amorphous multicomponent oxide with In, Ga and Zn cations in a mole ratio of 3:2:1, O atom (bonded to 2 In and 2 Ga; 3.65 Å from the defect) at an O vacancy (charge +2; the missing O was bonded to 1 In and 2 Ga; nearest metals In at 2.2 Å, Ga at 2.4 Å, Ga at 3.2 Å, In at 3.7 Å and Ga at 3.8 Å) | DFT-r2SCAN (remark: not checked against measurements; a learned potential made the glass; without the cell's charged background, about 0.2 eV higher per unit of positive charge; with the core hole its sign may differ) | ΔEB(O 1s, initial state) with respect to the pristine-film O average 0.65 eV | O 1s binding energy shift in the initial-state approximation, relative to the same atom without the defect 0.18 eV
amorphous In-Ga-Zn oxide (In:Ga:Zn = 1:3:6), O atom (bonded to 1 In, 1 Ga and 1 Zn; 2.56 Å from the defect) at interstitial H (charge -1; as H on metal; nearest metals Ga at 1.6 Å, Ga at 2.0 Å, Ga at 2.9 Å, In at 3.0 Å and Zn at 3.3 Å) | DFT-r2SCAN (remark: not checked against measurements; a learned potential made the glass; usually not the lowest form at this charge; without the cell's charged background, about 0.2 eV higher per unit of positive charge; with the core hole its sign may differ) | ΔEB(O 1s, initial state) with respect to the pristine-film O average -0.02 eV | O 1s binding energy shift in the initial-state approximation, relative to the same atom without the defect -0.17 eV